DFT results

Within r2SCAN, the (331) surface of Zr2TcCo [Fm-3m] is found to have a γ$_{surf}$ of 2.4 J m⁻². ScV3O9 [P21] was studied in HSE06, where its computed direct band gap equals 3.09 eV. Within r2SCAN, a F$_{\mathrm{i}}$ center in MgHf$_3$N$_4$ (magnesium hafnium nitride) [Pm$\bar{3}$m] is found to have a binding energy of a single interstitial F atom of 0.42 eV, a volume change on inserting one F atom of 10.3 Å3 and a change in total magnetic moment of the cell on adding one F atom of 0.00 μB. LiCN [Pnma] was studied in HSE06, where its computed band-gap energy equals 6.8 eV. Within r2SCAN, the (1 2 3) facet of Fe$_5$Pt$_6$Ge (iron platinum germanide) [Immm] is found to have a γ$_{surf}$ of 1.6 J m⁻². CuGaTeS [Cc] was studied in derived from HSE06, and from the study of doping limits (r2SCAN, against HSE06's band edges), where its Fermi energy range ΔE$_F$ between the two doping limits equals 1.21 eV. Within r2SCAN, the (201) surface of ErRhGe [Pnma] is found to have a work function Φ of 3.7 eV. Within PBEsol, Hf$_2$GaC (hafnium gallium carbide) [P6$_3$/mmc] is found to have a weighted surface energy γ̄ (Wulff shape) of 2.19 J m⁻², a dominant facet family's share of the equilibrium crystal shape (ECS) area of 40.6 %, a flatness of the equilibrium crystal shape of 1, an elongation of the Wulff shape of 1.07, a sphericity (Wulff construction) of 0.94 and a formation energy of a 5-nanometer particle of -0.530 eV/atom.